Computed values

r2SCAN predicts that Ca2N on AlN(0001) has an interfacial energy of 1.26 J m⁻².

r2SCAN gives diamond(111) covered by VN an interfacial energy of 3.17 J m⁻².

r2SCAN predicts that AlN(10-10) covered by VCoSi has an interfacial energy of 3.09 J m⁻².

r2SCAN gives AlGaSb2(110) covered by Hf2Ga an interfacial energy of 0.66 J m⁻².

r2SCAN gives RhGa on CdSe(000-1) an interfacial energy of 0.90 J m⁻².

r2SCAN predicts that NiSi2 on InAlP2(110) has an interfacial energy of 0.81 J m⁻².

r2SCAN gives AlN(10-10) covered by LaRh3 an interfacial energy of 1.52 J m⁻².

r2SCAN predicts that Ge(100) covered by Eu has an interfacial energy of -1.93 J m⁻².